## GB diffusion of Ge in the Σ5 (310)[001] symmetric tilt GB of fcc Rh
RPBE results
remark: the same calculation in r2SCAN missed its lab check
segregation energy from its most stable site in bulk Rh (negative if bound): -0.58 eV